DFT results

With HSE06 on r2SCAN geometries, we obtain for an O atom (bonded to 3 In; 2.94 Å from the defect) at an O vacancy holding one H (charge +1; as H on metal; the missing O was bonded to 2 In, 1 Ga and 1 Zn; nearest metals Ga at 1.8 Å, Zn at 2.1 Å, In at 2.2 Å, In at 2.5 Å and In at 3.4 Å) in amorphous mixed oxide of indium, gallium and zinc in the atomic proportions 3:2:1 (remark: such values missed their lab check; a learned potential made the glass) a NQCC C_Q for ¹⁷O of 4.95 MHz.
With r2SCAN meta-GGA, we obtain for an O atom (bonded to 3 In at 2.05 to 2.12 Å) in amorphous In-Ga oxide (In:Ga = 3:1) (defect-free, quenched sample 8) (remark: such values missed their lab check; a learned potential made the glass) a NQCC C_Q for ¹⁷O of 5.40 MHz and an EFG asymmetry parameter η of 0.54.